Formula & Symmetry & System & Functional & Remark & Result & measured \\
\hline
orthorhombic CdCaS$_{2}$O$_{8}$ & Amm2, #38 & - & DFT (PBEsol) & - & lattice parameter along the a axis 6.937 Å; b lattice parameter 6.911 Å; unit cell dimension c 6.210 Å; mass density 3.844 g/cm3; mean nearest-neighbour distance 1.624 Å; shortest interatomic distance d$_{min}$ 1.484 Å & - \\
trigonal Lu$_{2}$O$_{3}$ & P-3m1, #164 & (0001) surface plane, 16.9 Å thick film & DFT (PBE) & doubtful: it includes the strain energy of another functional's geometry & γ$_{surf}$ 0.51 J/m² & - \\
BiSeBr & Pnma & neutral H interstitial, 24-atom cell, from the pure elements & r2SCAN+D3(BJ) & doubtful: it includes the strain energy of another functional's geometry & formation energy E$_{f}$ 1.45 eV & - \\
orthorhombic W$_{3}$Ge$_{2}$Si$_{4}$ & Fmm2, #42 & neutral Va$_{\mathrm{Ge}}$ defect, 27 atoms per supercell & DFT (PBE) & - & average outward movement of the atoms coordinating the defect site -0.037 Å; max. displacement of host atoms 0.202 Å & - \\
InAlPSb & R3m & - & DFT (PBEsol) & - & D(E) averaged from about 0.4 eV below to about 0.4 eV above E$_{F}$ 0.106 states/eV per atom & - \\
orthorhombic NbTaSc$_{2}$O$_{8}$ & Cmmm, #65 & (010) surface plane, 6.9 Å thick film & r2SCAN+D3(BJ)-ATM & - & E$_{vac}$ − E$_{VBM}$ 7.34 eV & - \\
stishovite (SiO$_{2}$) & - & (001) surface plane, 5.4 Å thick film & DFT (PBEsol) & - & CBM depth below vacuum 3.69 eV & SiO2 (amorphous): electron affinity = 0.9 eV (298 K) \\
InGaSbAs & R3m & Cd substituting for In, 1 in 7 & DFT (PBEsol) & doubtful & D(E) averaged from about 0.4 eV below to about 0.4 eV above E$_{F}$ 0.158 states/eV per atom & - \\
CuPt-ordered GaInP$_{2}$ & - & neutral Va$_{\mathrm{P}}$ defect (next to 3 Ga and 1 In), 28-atom supercell, referenced to the pure elements & DFT (PBEsol) & - & formation energy E$_{f}$ 3.07 eV & - \\
wurtzite AlN & P6$_{3}$mc, #186 & neutral H$_{\mathrm{i}}$ defect, in the aluminum-rich limit, using a cell of 36 atoms & PET-OMat-S (machine-learned potential) & - & formation energy E$_{f}$ 2.81 eV & - \\
orthorhombic InAl$_{3}$La$_{2}$ & Pmm2, #25 & Hg$_{\mathrm{Al}}$ defect (next to 3 Al), 1/12 substitution & PBE+D3(BJ) & doubtful: it includes the strain energy of another functional's geometry & energy of substitution -0.06 eV & - \\
monoclinic NiCoFe$_{2}$B$_{4}$ & Pm, #6 & neutral Va$_{\mathrm{Co}}$ defect, 32-atom supercell, referenced to the pure elements & PET-OMat-S (machine-learned potential) & - & formation energy E$_{f}$ 1.79 eV & - \\
rutile GeO$_{2}$ & - & (001) surface plane, 8.7 Å thick film & DFT (PBE) & doubtful: it includes the strain energy of another functional's geometry & γ$_{surf}$ 1.72 J/m² & - \\
A15 BiNb$_{3}$ & - & - & PW91 & - & theoretical band-gap energy 0.00 eV & band gap = 0 eV (A15, a metal, no gap) \\
Bi & - & (11-20) slab, about 9 Å thick, with tin in place of the outermost bismuth & DFT (PBEsol) & - & D(E) averaged from about 0.2 eV below to about 0.2 eV above E$_{F}$ 0.641 states/eV per atom & - \\
WVS4 & P-6m2 & neutral Cu interstitial, 24-atom cell, from the pure elements & DFT (LDA) & doubtful: it includes the strain energy of another functional's geometry & formation energy E$_{f}$ -0.41 eV & - \\
orthorhombic VTiW$_{2}$O$_{8}$ & Cmmm, #65 & (010) surface plane, 6.9 Å thick film & DFT (PBE) & doubtful & theoretical band-gap energy 0.00 eV & - \\
2H delafossite AlCuO$_{2}$ & - & neutral Va$_{\mathrm{Cu}}$ defect, 32-atom supercell, referenced to the pure elements & DFT (PBE) & - & formation energy E$_{f}$ 1.14 eV & - \\
orthorhombic Nb$_{2}$RuTiO$_{8}$ & C222, #21 & - & PBEsol+U & doubtful & D(E) averaged from about 0.4 eV below to about 0.4 eV above E$_{F}$ 0.125 states/eV per atom & - \\
rhombohedral HgMgSeTe & R3m, #160 & (11-20) surface plane, 6.7 Å thick film & DFT (PBE) & - & E$_{vac}$ − E$_{VBM}$ 5.36 eV & - \\
rock-salt AlAs & Fm-3m, #225 & (001) surface plane, 13.1 Å thick film & DFT (PBE) & doubtful: it includes the strain energy of another functional's geometry & γ$_{surf}$ 0.38 J/m² & - \\
trigonal Ga$_{4}$Se$_{3}$S & P3m1, #156 & neutral Va$_{\mathrm{Se}}$ defect (site 3 of 3), 32-atom supercell, referenced to the pure elements & rev-vdW-DF2 & doubtful: it includes the strain energy of another functional's geometry & formation energy E$_{f}$ 2.65 eV & - \\
HfZrO4 & P21 & (100) surface, 5.0 Å film & DFT (PBEsol) & - & E$_{vac}$ − E$_{VBM}$ 7.24 eV & - \\
trigonal Al$_{5}$GaN$_{6}$ & P31m, #157 & neutral Va$_{\mathrm{N}}$ defect (site 2 of 3), 36 atoms per supercell & r2SCAN+D3(BJ) & - & theoretical widest band gap in the vicinity of the Fermi level 2.682 eV; theoretical energy gap between occupied and unoccupied states 0.647 eV & - \\